## SnSiO4 (Cmmm), +1.5% biaxial strain in the (010) plane
PBEsol results
total (electronic + ionic) dielectric constant: 13.6

## GaAlB₂N₄ (Cm)
PBEsol results
total (electronic + ionic) dielectric constant: 10.5